First-principles data

| formula | space group | system | theory | remark | result |
|---|---|---|---|---|---|
| Mo1 S3 Se1 W1 | P3m1 | +2% biaxial strain in (0001), no Poisson relaxation | GFN1-xTB (tight binding) | - | hole mass (harmonic mean over directions) 0.622 m_e; energy relative to the unstrained cell 8.867 meV/atom; mean in-plane stress, positive in tension 3.853 GPa |
| O6 Pb1 Sr2 Ti1 | P4/mmm | - | PBEsol | doubtful | hole mass (harmonic mean over directions) 1.219 m_e |
| ferroelectric lithium tantalate | - | +1.5% strain applied along the [11-20] axis | r2SCAN | doubtful | hole mass (harmonic mean over directions) 2.152 m_e |
| ordered Hg0.5Cd0.5Te | R3m | in the PbCdTe2 lattice | PBE+D3(BJ) | - | hole mass (harmonic mean over directions) 0.141 m_e |